Crystal, System, Functional, Remark, "Hf 4f7/2 BE (vs. E_vac of the adsorbate-free surface, one-point calibration to experiment) [eV]"
clean m-HfO2(001), "surface Hf atom (bonded to 6 O, and to O of the adsorbate; 1.1 Å below the adsorbate-free surface's top heavy atom) beside intact adsorbed EtOH, adsorbate coverage of 0.95 per nm²", r2SCAN ΔSCF on r2SCAN+rVV10 geometries, "its lab check passed, but had no case like this; the surface is metastable, as it has a lower form; its calibration, in a metal, may not carry over; at best metastable, as a reacted form is lower; less sure for a transition metal in a compound", 22.23